Formula; Space group; Theory; Calculated lowest direct bandgap [eV]; Calculated Eg^SOC [eV]
BaBeCl₄; #52; HSE06; 6.88; 6.88